DFT results

one H substituting for O in amorphous In-Ga-Zn oxide (In:Ga:Zn = 3:2:1) (total charge +1, r(H–Zn) = 1.85 Å, r(H–In) = 1.90 Å, r(H···O) = 2.71 Å to the nearest O) was studied in r²SCAN (remark: a learned potential made the glass; this method's wavenumbers just missed their lab check), where its highest harmonic wavenumber of H equals 1304 cm-1 and its Bader charge of H equals -0.47 e.

Within ωB97M-V with measured sublimation enthalpies and rev-vdW-DF2's formation energy of the solid, the reaction TiBr4(g) + 7/3 Al(CH3)3(g) + 7/2 H2(g) → TiAl(s) + 4/3 AlBr3(g) + 7 CH4(g) (remark: this method missed its lab check) is found to have a reaction enthalpy at 298 K of -5.23 eV.

Within r2SCAN+rVV10//rev-vdW-DF2, the net deposition reaction MoF6 (g) + 7⁄2 SiH3N(CH3)2 (g) -> MoSi2 (s) + 3⁄2 SiF4 (g) + 7⁄2 HN(CH3)2 (g) + 7⁄2 H2 (g) (remark: this method missed its lab check, putting depositions too far uphill) is found to have an electronic reaction energy of -7.70 eV, a reaction free energy with each gas at 1 bar (200 °C) of -9.60 eV, a reaction free energy with each gas at 1 bar (300 °C) of -10.02 eV and a reaction free energy with each gas at 1 bar (400 °C) of -10.44 eV.

gaseous RhCp(CNMe) (name: (cyclopentadienyl)(methyl isocyanide)rhodium) was studied in binary-encounter-Bethe (BEB) theory on Hartree-Fock orbitals with an ωB97M-V threshold (remark: not checked against measurements; Hartree-Fock's electronic state may differ from DFT's; a ground state's spin is unsure), where its peak total electron-impact ionization cross section equals 23.4 Å² and its electron energy at the peak of the ionization cross section equals 75 eV.

perovskite-type CaZrO3 ((001) layer biaxially strained by +1%, P21/m space group) was studied in r2SCAN+rVV10 (remark: not checked against measurements), where its theoretical band gap equals 4.57 eV.

An O atom (bonded to 3 Ga; 2.81 Å from the defect) at an O vacancy (charge 0; the missing O was bonded to 2 In and 1 Ga; nearest metals Ga at 1.5 Å, In at 1.8 Å, In at 2.5 Å, Ga at 3.4 Å and Zn at 3.5 Å) in amorphous InGaZnO_x (In/Ga/Zn molar ratio 3/1/2) was studied in r²SCAN (remark: such values missed their lab check; a learned potential made the glass), where its quadrupole coupling C_Q of ¹⁷O equals 6.24 MHz and its field-gradient asymmetry η equals 0.40.

An added Cl atom (bonded to 1 C at 1.79 Å; 0.9 Å into the amorphous SiO2 from the interface at the Si face (0001) of 4H-SiC) at a C dangling bond (backed by three C, a C on a Si site of the top layer) with added Cl (charge 0; at the interface at the Si face (0001) of 4H-SiC) in a stack of SiO2 on the polar planes of SiC (4H polytype, model 4) was studied in HSE06 ΔSCF (remark: atoms' shifts narrowly missed their lab check; one small model of the interface), where its core-level Cl 2p3/2 binding energy (from the valence band maximum of 4H-SiC, calibrated to one measured line) equals 197.24 eV.

a single gas-phase pair of neutral Mg and In atoms (lowest electronic state found, positive when In carries the partial positive charge) was studied in scalar-relativistic r2SCAN, where its dipole moment (1.8 Å apart) equals -1.52 D, its dipole moment (2 Å apart) equals -0.80 D, its dipole moment (2.2 Å apart) equals -1.00 D, its dipole moment (2.4 Å apart) equals -1.12 D, its dipole moment (2.6 Å apart) equals -1.16 D and its dipole moment (2.8 Å apart) equals -1.15 D.

Within optB88-vdW//rev-vdW-DF2, the reaction CH2NH2* → CH2NH* + H* on Al/Ni-terminated NiAl(110) (remark: not checked against measurements) is found to have a reaction energy (each species adsorbed separately) of -0.01 eV.

The reaction Si-N + CH3OH → Si-OCH3 + H-N of one molecule with one Si-N bond in hydrogenated amorphous silicon carbonitride (SiCN:H) with 39% H (modelled as Si36N22C28H54) (at one 1.75 Å bond picked for a low transition state, with the attacked Si bonded to 1 H and 3 N, and the leaving N to 3 Si at angles of 113° and 122° to the bond) was studied in PBE0-D3(BJ) on r2SCAN+rVV10 geometries (remark: the same calculation in r2SCAN+rVV10 missed its lab check on reaction energies; the glass is a bond-switching model), where its reaction energy (from the free gas and the empty glass, negative if favourable) equals -0.38 eV.

Within LAK on r2SCAN geometries, a Zn atom (bonded to 4 O; 2.56 Å from the defect) at interstitial H (charge -1; as H on metal; nearest metals Zn at 1.7 Å, In at 1.9 Å, Zn at 2.6 Å, Zn at 3.4 Å and Ga at 3.4 Å) in amorphous InGaZnO4 (remark: such values missed their lab check; a learned potential made the glass; usually not the lowest form at this charge) is found to have a quadrupole coupling C_Q of ⁶⁷Zn of -19.8 MHz.

the gas-phase reaction [GeMe2]2 → 2 GeMe2 was studied in a collision-limit estimate on r2SCAN-D4//PBE0-D3(BJ) (remark: not checked against measurements; a structure keeps a stray imaginary mode), where its log10 of an upper bound on the high-pressure rate constant in s⁻¹ (200 °C) equals -1.1, its log10 of an upper bound on the high-pressure rate constant in s⁻¹ (300 °C) equals 2.3 and its log10 of an upper bound on the high-pressure rate constant in s⁻¹ (400 °C) equals 4.6.

Interstitial Al in alpha-Al2O3 (R-3c) (charge 0, spin 1/2, about C3 symmetry, nucleus: O with 3 Al at 1.75 to 1.80 Å, 2.94 Å from the atom with the most spin, mean of 3 alike) was studied in HSE (remark: the state is in doubt), where its isotropic ¹⁷O hyperfine coupling a equals -42.0 MHz, its axial ¹⁷O hyperfine coupling b (A∥ = a + 2b) equals -7.09 MHz, its net spin on the atom (in its Voronoi cell) equals 0.050 electrons, its net s spin on the atom (in its PAW sphere) equals 0.005 electrons and its net p spin on the atom (in its PAW sphere) equals 0.031 electrons.

Within B2GP-PLYP-D3(BJ)//ωB97X-D3(BJ), the gas-phase ion-pair formation e⁻ + Hthd → (CH3)3CCCHC(O)C(CH3)3⁺ + OH⁻ + e⁻ (parent molecule: 2,2,6,6-tetramethyl-3,5-heptanedione (enol)) (remark: not checked against measurements) is found to have a thermochemical threshold energy at 0 K of 10.25 eV.

gaseous BHI2 (name: diiodoborane) was studied in ωB97M-V without VV10//ωB97X-D3(BJ), where its dipole moment equals 0.19 D.

Within r2SCAN+rVV10, layered hexagonal (held flat) GaN with In on 33.3% of the cation sites (clamped to the wurtzite phase's (0001) plane at -2% biaxial strain, one quasi-random Ga32In16N48 cell) is found to have a volume per cation site of 26.09 Å³, a c/a ratio of 1.789 and a mean in-plane stress (positive if tensile) of -15.5 GPa.

Within ωB97M-V//r2SCAN+rVV10, the reaction H* + H* → H2(g) (recombinative desorption) at two neighbouring top atoms (Si-H and Si-H) on H-covered 4H-SiC(0001) (in-plane supercell area 0.98 nm²) (remark: not checked against measurements; a structure isn't fully relaxed; its electronic state is in doubt) is found to have a reaction energy (to the adsorbed products, before desorption) of 3.61 eV and a desorption energy of the gaseous product of 0.04 eV.

aqueous [Co(C7H6N2)(H2O)5]²⁺ (octahedral, quartet, ligand bound by 1 ring N, protonated at ring N; ligand, in any protonation state: benzimidazole) was studied in ωB97M-V/SMD//B3LYP-D4 with no outer waters, where its intrinsic atomic orbital charge on Co equals 1.42 e, its intrinsic atomic orbital charge on the benzimidazole ligand equals 0.14 e, its mean intrinsic atomic orbital charge per water ligand equals 0.09 e, its intrinsic atomic orbital charge on the most positive H equals 0.434 e and its spin population on Co equals 2.79.

Within r2SCAN+rVV10, an inhibitor layer of bis(dimethylamino)dimethylsilane (bound by SiMe2(NMe2)2 → SiC6H17N2* + ½ H2) on bare Pt(111) surface (1.67 nm² periodic slab, molecular surface concentration 0.6 nm⁻²) is found to have a work function of 4.22 eV.

The reaction MoCl5 → MoCl5* (between the inhibitors) at a full inhibitor layer of butanal (bound by butanal → C4H7O* + ½ H2; 5.9 per nm²), less one molecule per cell, on bare Mo(110) surface (in-plane cell area 1.54 nm²) was studied in rev-vdW-DF2//r2SCAN+rVV10 (remark: not checked against measurements; other bonds change too; the inhibitors move aside, over an unknown barrier), where its reaction energy (from the separated reactants to the adsorbed products) equals -1.21 eV.

wurtzite GaN with Mg on 8.33% of the cation sites and Nb on 4.17% of the cation sites (stress-free, one quasi-random Ga42Mg4Nb2N48 cell, uniform polarization reversal through the layered hexagonal structure) was studied in LDA (remark: the same calculation in r2SCAN+rVV10 missed its lab check; real films switch at far lower fields), where its intrinsic coercive field from the path's steepest slope (forward) equals 33.2 MV/cm and its intrinsic coercive field from the path's steepest slope (backward) equals 34.5 MV/cm.

Within r²SCAN, O vacancy with added S near the amorphous Al2O3/amorphous InGa3Zn2O8 interface (0.3 Å into the a-InGa3Zn2O8 from interface 1) (remark: one site in one model; includes a wider rearrangement of the stack; a lower structure may be missing; not checked against measurements) is found to have a binding energy (positive if bound) relative to a free S atom (charge +2 before and after) of 1.75 eV, a binding energy (positive if bound) relative to a free S atom (Fermi level at mid-gap of amorphous InGa3Zn2O8) of 2.09 eV and a binding energy (positive if bound) relative to a free S atom (Fermi level at the CBM of amorphous InGa3Zn2O8) of 3.80 eV.

the gas-phase dissociation Mo(EtCp) → Mo + EtCp was studied in PBE0-D3(BJ)//ωB97X-D3(BJ) (remark: not checked against measurements), where its bond dissociation energy at 0 K equals 2.11 eV.

Within DD-RSH-CAM, indium-site barium in ZB indium phosphide (remark: a charge may not be stable; this method missed its lab check) is found to have a transition level above valence band (0/-1) of 0.70 eV and a transition level below conduction band (0/-1) of 0.76 eV.

Within rev-vdW-DF2//PBE0-D3(BJ), the gas-phase reaction cyclo[CH(CH3)CH2CH2CH2CH2CH2] → cyclo[C(CH3)CH2CH2CH2CH2CH] + H2 (remark: not checked against measurements) is found to have a reaction enthalpy at 298 K of 100.5 kJ/mol.

the ALD surface step Ti(CH3C(CH3)O)* → Ti* + CH3C(CH3)O* on the N/Ti-terminated TiN(100) slab was studied in optB88-vdW//rev-vdW-DF2 (remark: this method puts whole depositions too far uphill), where its reaction energy (each species adsorbed separately) equals 1.49 eV.

gaseous HfCp(NH2)⁻ (doublet, anion of: amido(cyclopentadienyl)hafnium) was studied in ωB97X-D3(BJ), where its zero-point energy equals 2.862 eV.

La/Ta co-substituted Pca2₁ ZrO2 (La on 3.12% of cation sites, Ta on 3.12% of cation sites) (unstressed, one Zr30LaTaO64 special quasi-random structure, single-domain, long axis labelled 1, positive 3 along the polarization relative to the fluorite parent phase) was studied in HSE (remark: not checked against measurements), where its piezoelectric constant d33 equals -1.9 pm/V, its piezoelectric constant d31 equals -5.9 pm/V, its piezoelectric constant d32 equals -2.1 pm/V, its piezoelectric constant d15 equals -4.5 pm/V, its piezoelectric constant d24 equals 7.7 pm/V and its piezoelectric constant d33,f of a clamped film (along c) equals -4.02 pm/V.

the hydrolysis of the Si–O bond in SiH3–OSiH3 (hydrogen silsesquioxane cluster model) in water (extra explicit H2O: 3, medium: pure water, mechanism: associative) was studied in r2SCAN-D4/SMD//B3LYP-D4 (remark: this method missed its lab check; in ωB97M-V/SMD it lies below a neighboring minimum, so is no barrier from that side), where its Gibbs energy of the first transition state relative to the separated reactants (Si-O forms and 2 H transfers, 25 °C) equals 71.9 kJ/mol and its Gibbs energy of the second transition state relative to the separated reactants (Si-O breaks and 2 H transfers, 25 °C) equals 71.3 kJ/mol.

Within PBE0-D3(BJ)/SMD//B3LYP-D4, the HF-promoted aqueous-phase hydrolysis of the Si-O linkage in the SiF3-OSiH3 cluster representing SiO2 (1 M etchant, 3 more waters treated explicitly, associative channel) (remark: this method missed its lab check) is found to have a Gibbs energy of the reactant complex relative to the separated reactants (25 °C) of 29.7 kJ/mol, a Gibbs energy of the first transition state relative to the separated reactants (Si-O forms, 25 °C) of 39.8 kJ/mol, a Gibbs energy of the first intermediate relative to the separated reactants (adduct, 25 °C) of 17.6 kJ/mol, a Gibbs energy of the second transition state relative to the separated reactants (2 H transfers, 25 °C) of 26.5 kJ/mol, a Gibbs energy of the second intermediate relative to the separated reactants (adduct, 25 °C) of 17.5 kJ/mol and a Gibbs energy of the third intermediate relative to the separated reactants (adduct, 25 °C) of 39.0 kJ/mol.

the gas-phase dissociative electron attachment e⁻ + Ir(EtCp)(C2H4) → Ir(C2H4) + EtCp⁻ was studied in r2SCAN-D4//ωB97X-D3(BJ) (remark: not checked against measurements), where its thermochemical threshold energy at 0 K equals 2.32 eV.

Within GGA-PBEsol, pseudomorphic iridium on niobium (110) (remark: the same calculation in r2SCAN+rVV10 missed its lab check on wetting) is found to have an energy per atom to add monolayer 1 from the unstrained bulk metal (negative if it wets) of -0.20 eV, an energy per atom to add monolayer 2 from the unstrained bulk metal of 0.75 eV, an energy per atom to add monolayer 3 from the unstrained bulk metal of 0.35 eV, a change in surface energy from the first monolayer, against the bulk metal of -0.42 J/m², a binding energy per atom of the first monolayer against free atoms (positive if bound) of 8.58 eV and an energy per atom to bury the first monolayer under the substrate's top layer of -0.09 eV.